r2SCAN predicts that interstitial O near the interface of monoclinic HfO2(001) on amorphous SiO2 (2.2 Å into the monoclinic HfO2 from interface 1, bonded to 2 Hf + 1 O at charge +2, bonded to 2 Hf + 1 Si at charge -2) (remark: one site in one model; shallow levels aren't counted; the defect moves or rebonds away from this site; its depth differs with its charge) has a stable charge q for EF at the VBM of monoclinic HfO2 of 2 e and a stable charge state at EF = E_CBM of monoclinic HfO2 of -2 e.